Task: estimate the r²SCAN+rVV10 on r²SCAN geometries result for the recoil ejection of MgF4 from the surface of initially bare MgO(100), then modified (O replaced by 2 F: 11.4 per nm²) (kick along the outward normal to the group MgF4 as a whole with ligands that it shared with its neighbours, which has 1 Mg-F and 7 F-Mg bonds to the surface and whose Mg lies 0.45 Å below the highest atom, 1.41 nm² cell at 0 K) (remark: not checked against measurements; may be of another electronic state than r2SCAN's).
Answer: rigid separation energy of neutral MgF4 from the surface (no atoms relaxed) 18.91 eV